Computed values

Compound & Space group & System & Theory & Remark & Result \\
\hline
orthorhombic InBAl4P2Sb4 & Pmm2 & superlattice with 1/1 periodicity & HSE06 & doubtful: the gap is so narrow that the bands may be inverted & harmonic average of the effective mass of holes over crystal directions 0.301 m0 \\
rhombohedral Cu2InGaO4 & R-3m & superlattice with 1/1 periodicity & PBEsol+U & - & harmonic average of the effective mass of holes over crystal directions 2.046 m0 \\
trigonal Rb2Zn2AsP & P-3m1 & superlattice with 2/2 periodicity & r²SCAN & - & harmonic average of the effective mass of holes over crystal directions 0.165 m0; G_VRH 26.73 GPa; E_VRH 64.98 GPa; ν (Hill average) 0.215; longitudinal sound velocity vl (polycrystalline) 4.210 km/s; shear sound speed (polycrystalline) 2.536 km/s \\
rhombohedral perovskite cesium germanium triiodide & - & - & PBEsol & doubtful: the k-mesh, or the interpolation on it, may be too coarse & harmonic average of the effective mass of holes over crystal directions 0.147 m0 \\
monoclinic Cu4TiGeSe3S3 & Cm & superlattice with 1/1 periodicity & r²SCAN & doubtful: the gap is so narrow that the bands may be inverted & harmonic average of the effective mass of holes over crystal directions 1.396 m0 \\
monoclinic Ba2MoWO8 & P2/c & superlattice with 2/2 periodicity & TASK & doubtful & harmonic average of the effective mass of holes over crystal directions 3.481 m0 \\
monoclinic InSH & Pm & - & r²SCAN+D3(BJ) & - & harmonic average of the effective mass of holes over crystal directions 2.389 m0 \\
monoclinic Na2RhSbSe4 & P21/m & superlattice with 2/2 periodicity & LAK & - & harmonic average of the effective mass of holes over crystal directions 0.867 m0 \\
monoclinic RuPS & P21/c & - & mBJ & - & harmonic average of the effective mass of holes over crystal directions 0.761 m0 \\
MgSnN2 & Cm & - & AK13 & doubtful & harmonic average of the effective mass of holes over crystal directions 1.776 m0 \\
orthorhombic In2BrCl & Pmmm & superlattice with 3/3 periodicity & r²SCAN & doubtful & harmonic average of the effective mass of holes over crystal directions 0.260 m0 \\
MgCdZnHgSe4 & Pm & 2 + 2 superlattice & GLLB-SC & doubtful & harmonic average of the effective mass of holes over crystal directions 0.321 m0 \\
cubic Be4IrAl & F-43m & - & r²SCAN & - & harmonic average of the effective mass of holes over crystal directions 0.268 m0; median optical transition energy 3.885 eV \\
orthorhombic SrCaGe2O6 & Pmma & superlattice with 2/2 periodicity & HSE06 & - & harmonic average of the effective mass of holes over crystal directions 0.930 m0 \\
trigonal Cs3RbK2As2 & P3m1 & - & r²SCAN & - & harmonic average of the effective mass of holes over crystal directions 1.589 m0 \\
monoclinic PNBrCl & Cm & superlattice with 2/2 periodicity & rev-vdW-DF2 & - & harmonic average of the effective mass of holes over crystal directions 2.532 m0 \\
tetragonal Bi2VSbO8 & I-4 & superlattice with 1/1 periodicity & LDA & - & harmonic average of the effective mass of holes over crystal directions 1.226 m0 \\
rhombohedral MgZnC2N4 & R-3m & superlattice with 2/2 periodicity & r²SCAN & - & harmonic average of the effective mass of holes over crystal directions 1.608 m0 \\
trigonal CaZnBiH & P3m1 & - & PBEsol & - & harmonic average of the effective mass of holes over crystal directions 0.095 m0 \\
monoclinic Ag2ScAlO4 & P2/m & superlattice with 1/1 periodicity & r²SCAN & - & harmonic average of the effective mass of holes over crystal directions 0.919 m0 \\
rhombohedral In2AlGaSe6 & R3m & superlattice with 2/2 periodicity & r²SCAN+D3(BJ) & - & harmonic average of the effective mass of holes over crystal directions 0.862 m0 \\
cubic HfAuIn & F-43m & - & LDA & - & harmonic average of the effective mass of holes over crystal directions 0.538 m0 \\
triclinic Sr3Ca3SeTeS4 & P1 & superlattice with 1/1 periodicity & PBEsol & - & harmonic average of the effective mass of holes over crystal directions 0.470 m0 \\
triclinic La4Se3S3 & P-1 & superlattice with 2/2 periodicity & r²SCAN & - & harmonic average of the effective mass of holes over crystal directions 0.875 m0; median optical transition energy 5.431 eV \\